Calculated properties

crystal	space group	system	functional	remark	result
unmodified Cu2O (111) surface	-	ordered monolayer of the thiol C7H8S (R-SH → RS* + H*, R = benzyl, H* on a surface anion)	r2SCAN+rVV10 on rev-vdW-DF2 geometries	this kind of calculation missed its lab check; a non-stoichiometric surface may be more stable; at one density or more, the molecules pull a cation off the surface, and may etch it; at one density or more, includes a rearrangement of the surface	coverage Γ with the lowest energy per adsorbed molecule (3.23 or 4.84) 3.23 molecules/nm²
clean RuAl(110) slab	-	surface Ru atom (bonded to 6 Al and 4 Ru, and to Cl and In of the adsorbate; 0.1 Å above the adsorbate-free surface's top heavy atom) beside reacted InCl3 (split into ClIn (on Ru) and 2 × Cl (on Al and Ru)), 1.00 nm⁻² coverage	r2SCAN ΔSCF on r2SCAN+rVV10 geometries	its lab check passed, but had no case like this; other products may be lower	Ru 3d5/2 chemical shift referenced to the substrate's own Ru 3d5/2 line 0.13 eV; Ru 3d5/2 XPS shift due to initial-state effects, measured from the substrate's own peak 0.22 eV; final-state contribution to the Ru 3d5/2 core-level shift relative to the substrate peak -0.09 eV
α-cristobalite SiO2(101) with 4.9 single silanols per nm²	-	band of the O-H stretch of OH bonded to Si (3 modes per cell) at the reacting site before the step O-H* + MoOCl4 → O-MoOCl3* + HCl, 1.6 nm² cell	GGA-PBEsol	not checked against measurements	infrared intensity per cell for polarization perpendicular to the surface 3.1 km/mol
elementary step SiH2F* + * → SiH2* + F* on NiSi2(111) with Si termination	-	-	rev-vdW-DF2	this method missed its lab check	barrier height from the adsorbed reactant to the transition state 0.77 eV
an adatom of O on free-standing monolayer GaSe	-	-	HSE06 hybrid DFT	the same atoms are lower as another defect; such sites, shapes and spins missed their lab check	height of oxygen above the surface atomic plane of the 2D layer (charge state -1) 0.45 angstrom; Bader charge of the O atom in charge state -1 -1.15 e; overall spin moment when the charge is -2 0.0 μB; O–Se bond length to the nearest neighbor (q = -2) 1.78 angstrom; height of oxygen above the surface atomic plane of the 2D layer (charge state -2) 0.39 angstrom; Bader charge of the O atom in charge state -2 -1.13 e
gaseous AlO2	-	name: aluminium dioxide	ωB97X-D3(BJ)	-	Hirshfeld charge of the aluminum atom 0.80 e; algebraically smallest Hirshfeld charge of an individual oxygen atom -0.56 e; most positive stockholder (Hirshfeld) charge of any O atom -0.24 e; Al Hirshfeld spin population 0.04; lowest Hirshfeld atomic spin density among the O atoms 0.05; maximum Hirshfeld spin population ρs(O) 0.91
gas-phase DEA channel TeH(CH=CH2) + e⁻ → C2H3⁻ + TeH	-	-	r2SCAN-D4//ωB97X-D3(BJ)	not checked against measurements	thermochemical threshold at 0 K 1.95 eV
tetragonal P42/nmc ZrO2 with N occupying 6.25% of anion sites and compensating V_O on 3.12% of O sites	-	relaxed lattice, Zr32O58N4 simulation cell	DFT-LDA	not checked against measurements	pseudocubic lattice parameter, shortest axis 5.030 angstrom; length of the middle pseudocubic axis 5.041 angstrom; longest pseudocubic lattice constant 5.082 angstrom
symmetric tilt grain boundary on the (107) plane about the [010] axis in MoSi2 (C11b structure)	-	-	GGA-PBEsol	not checked against measurements	separation energy 3.30 J/m^2
aqueous protolytic equilibrium [Cu(NH3)(H2O)4]²⁺ ⇄ [Cu(NH3)(OH)(H2O)3]⁺ + H⁺	-	-	ωB97M-V/SMD//B3LYP-D4 with 12 explicit outer waters	this method missed its lab check; the method's mean absolute error on like measurements is 1.6 log units; a structure keeps a stray imaginary mode	acid dissociation exponent at 25 °C 6.1; standard-state reaction Gibbs free energy (25 °C) 34.7 kJ/mol
gaseous Mg(EtCp)⁺	-	singlet, cation of: (ethylcyclopentadienyl)magnesium	ωB97X-D3(BJ)	-	zero point energy (ZPE) 3.846 eV
step in which adsorbed N(CH3)2 and adsorbed O react to give adsorbed CH3NCH2 and adsorbed OH on Mo(110)	-	-	rev-vdW-DF2	not checked against measurements	reaction energy for separately adsorbed reactants and products 0.32 eV
Si dangling bond (three O back bonds) near the SiO2/Si(001) interface (model 3)	-	3.6 Å into the amorphous SiO2 from interface 2, total charge 0, reaction: Si• + NH3 → Si-NH2 + H	RPBE	one path at one site in one model; the bonds that change differ from those named; the products have a lower arrangement; not checked against measurements	final-state energy on the reaction path, measured from the unreacted neutral dangling bond and isolated NH3 0.43 eV
formation of AlI* and acac* from Al(acac)I* on the Al/Ni-terminated (110) face of NiAl	-	acac: acetylacetonate	harmonic transition-state theory on rev-vdW-DF2	this method missed its lab check on barriers	log10 of the forward rate coefficient in s⁻¹ at 200 °C 1.0; log10 of the forward rate coefficient in s⁻¹ at 300 °C 3.0; log10 of the forward rate coefficient in s⁻¹ at 400 °C 4.3; log10 kb (s⁻¹ per site, unit coverages) at 300 °C 11.9
interstitial C at the asymmetric 86° grain boundary (8 -9 1 5)/(4 -3 -1 -15) in hcp Ru	-	site ranked 62 of 84 from the most stable by a learned potential, 0.97 solute atoms per nm²	r2SCAN meta-GGA	-	minimum C-Ru distance 1.97 angstrom; net Bader charge of the C solute atom -0.91 e; carbon solute atomic volume from Voronoi tessellation 8.1 Å³
gas-phase reaction Ta(NH2)4⁻ → Ta(NH2)3⁻ + NH2	-	-	ωB97M-V//ωB97X-D3(BJ)	not checked against measurements; the ion is at best metastable	energy change on dissociation at 0 K 3.83 eV
CrB-type YSi	Cmcm	-	PBEsol + Boltzmann transport	the same calculation in r2SCAN missed its lab check	phonon-limited electrical resistivity along a at 295 K 65.8 μΩ cm; phonon-limited electrical resistivity along b at 295 K 34.9 μΩ cm; electron-phonon resistivity at 295 K along [001] 11.2 μΩ cm; average electrical resistivity over crystal directions at 295 K, phonon scattering only 22.6 μΩ cm
gas-phase dissociative ionization e⁻ + GeH3(SMe) → GeH2(SMe) + H⁺ + 2 e⁻	-	-	PBE0-D3(BJ)//ωB97X-D3(BJ)	not checked against measurements	thermochemical threshold at 0 K 16.91 eV
rock salt Al0.67Sc0.33N with La on 8.33% of the cation sites	-	stress-free, one quasi-random Al28Sc16La4N48 cell	r2SCAN meta-GGA	the same calculation in r2SCAN+rVV10 missed its lab check	ΔE vs. wurtzite (B4) 255.5 meV per formula unit
MgO	-	Ni atom occupying a Mg lattice site (Ni_{Mg}), defects of charge +2 at 1 × 10²⁰ cm⁻³, no scattering by free electrons or holes	r2SCAN + T-matrix and Boltzmann transport	this method missed its lab check on dopants that give free carriers; the defect's scattering is probably a little low	thermal conductivity (lattice part, 200 K) 67.2 W m-1 K-1; thermal conductivity (lattice part, 400 K) 33.1 W m-1 K-1; thermal conductivity (lattice part, 600 K) 21.6 W m-1 K-1
amorphous InGaZnO4 (a-InGaZnO4)	-	O atom (neighbours Ga at 1.86 Å (which has 4 O), Zn at 2.02 Å (4 O), In at 2.19 Å (5 O), In at 2.26 Å (6 O); 2.57 Å from the defect) at an O vacancy (charge 0; the missing O was bonded to 2 In, 1 Ga and 1 Zn; nearest metals In at 2.1 Å, Zn at 2.2 Å, In at 2.3 Å, Ga at 2.4 Å and Zn at 3.3 Å)	LAK ΔSCF on r2SCAN geometries	not checked against measurements; a learned potential made the glass	O 1s core-level binding energy shift relative to the O average in the defect-free film 1.00 eV
polar orthorhombic (Pca21) Hf0.5Zr0.5O2 with Ga on 6.25% of the cation sites, Sc on 6.25% of the cation sites and compensating vacancies on 3.12% of the O sites	-	stress-free, one quasi-random Hf14Zr14Ga2Sc2O62 cell, uniform polarization reversal with the polar and spacer layers swapping roles	r2SCAN+rVV10	a more distorted form of the stress-free polar phase is lower	average displacement of the anions with respect to the cations 0.472 angstrom; path-averaged effective charge of an anion -1.95 e
H-terminated Si0.5Ge0.5(100)-(2×1) (one H per dimer atom)	-	Ge atom (in Cl3Ge; bonded to 3 Cl, and to Ge of the surface) of reacted GeCl4 (split into Cl3Ge (on Ge) and Cl (on Si)), 0.82 nm⁻² coverage	PBEsol ΔSCF on r2SCAN+rVV10 geometries	not checked against measurements; one random arrangement of the alloy; a 3p hole stands in for the 3d one; other products may be lower	Ge 3d5/2 binding energy shift relative to Ge bonded to 4 Cl in gas-phase GeCl4 -3.51 eV
gas-phase reaction Ru(CH3)Cp(CO)2 → RuCp(CO)2 + CH3	-	-	CCSD(T)//PBE0-D3(BJ)	not checked against measurements	ΔrH(298 K) 239.6 kJ/mol